crystal, case, method, remark, ΔE w.r.t. AbA Ba stacking [meV per unit cell], perpendicular distance between facing atomic planes of neighbouring layers [Å], potential step (top vacuum minus bottom vacuum) [mV], in-plane rigid-layer mode frequency [cm-1], rigid-layer LBM frequency [cm-1], areal density of electrons transferred from the bottom to the top layer [×10¹² cm⁻²]
bilayer of boron phosphide on MoSSe (S-Mo-Se from the bottom) in AbA Cb stacking, "sites lettered from the bottom, anions in capitals, strained to a common lattice", r²SCAN+rVV10, not checked against measurements, -21.36, 3.477, 914.4, 26.4, 54.6, -7.02